When aluminum monosulfide (Fm-3m, cubic) is calculated with PET-OMat-S (machine-learned potential), the bulk modulus is 89 GPa.
When Rh2ZnPdBi8 (I4/mmm, tetragonal) is calculated with PBEsol, the bulk modulus is 82 GPa.